DFT results

Q: What does PET-MAD-S 1.6 (machine-learned potential) give for BaYSe2F (P4/mmm, no. 123)?
A: The bulk modulus is 58 GPa.

Task: estimate the r2SCAN result for LuMoO4Cl (P-1) (+2% biaxial strain in the (001) plane).
Answer: wavenumber of the lowest-lying optical phonon at the Brillouin zone centre (negative if imaginary) 60.79 cm⁻¹, average high-frequency dielectric constant 3.566 and long-wavelength index of refraction (isotropic average) 1.888

Q: What does HSE06 give for GdTmIn (P63/mmc, no. 194)?
A: The magnetic moment is 2.69 μ_B/atom.

Q: What does optB86b-vdW give for W3V2C5 (P-6m2, no. 187)?
A: The computed Eg is 0.00 eV.

Q: What does mBJ give for TaNbCo2Si2 (P-4m2, no. 115)?
A: The computed Eg is 0.99 eV.

Q: What does rMS-RPBEl give for Zn2InN (P63/mmc, no. 194)?
A: The N(E) within ~0.2 eV of EF is 0.377 states/eV per atom.

Task: estimate the PET-MAD-S 1.6 (machine-learned potential) result for MgZnYSi2 (Pmmm, no. 47).
Answer: maximum zone-centre vibrational frequency of the computational cell 469.6 cm⁻¹

Q: What does PBEsol give for BaSrTa2O6 (P4/mmm, no. 123)?
A: The computed Eg is 0.00 eV.

Q: What does r2SCAN give for NiAgSn (I4/mmm, no. 139)?
A: The heat of formation is 0.07 eV atom⁻¹.

Task: estimate the MACE-MPA-0 (machine-learned potential) result for AlHfPd2 (P4/mmm, no. 123).
Answer: volume 16.3 Å³ per atom

Task: estimate the TASK result for Mg2BeZn3Te6 (P3m1, no. 156).
Answer: computed Eg 2.84 eV

Q: What does r2SCAN+D3(BJ) give for Ta3Nb3S4 (Amm2)?
A: The heat of formation is -0.85 eV atom⁻¹.

Q: What does WC give for Al3P2N (I-4m2) (remark: doubtful)?
A: The hole conductivity effective mass (directional harmonic mean) is 0.370 m₀.

Q: What does MACE-MPA-0 (machine-learned potential) give for IrNiSi (P42/mmc, no. 131)?
A: The volume is 13.8 Å³ per atom.

Q: What does r2SCAN give for Li4Sr3SnSiN6 (Cm, no. 8) (remark: without LO-TO splitting)?
A: The maximum zone-center phonon frequency (no LO-TO splitting) is 798 cm⁻¹.

Q: What does rVV10 give for HfPt2S6 (R-3, no. 148)?
A: The computed Eg is 1.12 eV.

Task: estimate the PET-OMat-S (machine-learned potential) result for In4GaP2Sb3 (R3m, no. 160) (+0.8% biaxial strain in the (0001) plane).
Answer: volume 31.4 Å³ per atom

Q: What does PBEsol give for Zr2CO (R-3m, no. 166) (at 2 GPa)?
A: The ρ(300 K) is 14.5 μΩ·cm.

Task: estimate the HSE06 result for Tl2SBr2Cl4 (I4/mmm, no. 139) (remark: doubtful: the cell and its end members may not have kept one structure).
Answer: excess enthalpy over a mechanical mixture of Fm-3m Tl2SCl6 and Fm-3m Tl2SBr6 1.116 meV/atom

Task: estimate the PBEsol result for VFe4Pd (F-43m, no. 216) (remark: doubtful).
Answer: N(E) within ~0.2 eV of EF 0.913 states/eV per atom, spin polarization ratio near the Fermi energy 1.92 %, Hill shear modulus 117.0 GPa, E_Hill 294.6 GPa, elastic stiffness coefficient c11 333.9 GPa and elastic stiffness coefficient c12 138.1 GPa

Task: estimate the PBEsol+DMFT result for Ag3NiAl4 (P4/mmm).
Answer: maximum PM-phase persistent d-shell moment 0.000 μB, largest instantaneous d-shell magnetic moment 0.907 μB and mass enhancement m*/m 1.024

Q: What does HSE06 give for Cu3SbTe4 (C2/m)?
A: The heat of formation is -0.04 eV atom⁻¹.

Task: estimate the PBEsol result for AlBNP (Pmc21, no. 26) (-1.5% biaxial strain in the (100) plane).
Answer: energy relative to the unstrained structure 6.212 meV/atom and average in-plane normal stress (+ tensile, − compressive) -5.698 GPa

Task: estimate the r2SCAN+rVV10 result for ScGe2InSe5 (P3m1) (on the lattice of ScGe2BiSe5).
Answer: mean nearest-neighbour distance 2.643 Å and mean distance d_avg of the 6 nearest atoms from the In site 2.802 Å